OH-terminated m-HfO2(-111) (terminal OH: 2.3 nm⁻², bridging OH: 2.3 nm⁻²), C atom (in C9H23HfN3; bonded to 2 H, N and C; one of 2 alike) of the adsorbed product of the step O-Hf(NEtMe)3* + O → O-Hf(NEtMe)2(NMeCHMe)* + OH (earlier: Hf(NEtMe)4 binds at O-H and loses NEtMe as HNEtMe), surface coverage 0.76 nm⁻²
functional: HSE06 ΔSCF on r²SCAN+rVV10 geometries
remark: its lab check passed, but had no case like this; the product may have lower forms
BE(C 1s) relative to E_vac of the surface prior to adsorption (single-line experimental calibration): 290.42 eV

α-cristobalite SiO2(101) with 4.9 single silanols per nm², C atom (in C10H10O3Sc; bonded to H and 2 C; C-C 1.35 to 1.49 Å) of the adsorbed product of the step O-Sc(C5H5)2* + O3 → O-Sc(C5H5)(C5H5O3)* (earlier: ScCp3 binds at O-H and loses Cp as CpH), coverage 0.61 per nm²
functional: HSE06 ΔSCF on r²SCAN+rVV10 geometries
remark: its lab check passed, but had no case like this; the product may have lower forms
BE(C 1s) relative to E_vac of the surface prior to adsorption (single-line experimental calibration): 289.15 eV